First-principles data

crystal  system  method  remark  surface segregation energy (bulk MoSi$_2$ substitutional site → Ta fracture face, negative if segregation is favored) [eV]
Ti substituting for Mo at the coincidence interface of tetragonal MoSi$_2$(110) with bcc Ta(110)  one impurity atom per 1.06 nm², near-coincidence match of 3:7 surface cells, in-plane rotation 24.7°, misfit accommodated by straining the tantalum 1.4% and -3.1%  r²SCAN  not checked against measurements; an idealized interface, with no sites tried inside the Ta; the conductor would break within itself first  1.53